DFT-PBEsol gives wurtzite Al0.75Sc0.25N with In on 16.7% of the cation sites (stress-free, one quasi-random Al28Sc12In8N48 cell, uniform polarization reversal through the layered hexagonal structure) (remark: the same calculation in r2SCAN+rVV10 missed its lab check; real films switch at far lower fields) an E_c,int from the path's maximum slope, forward direction of 17.4 MV/cm and a backward intrinsic coercive field (maximum-slope estimate from the switching path) of 18.1 MV/cm.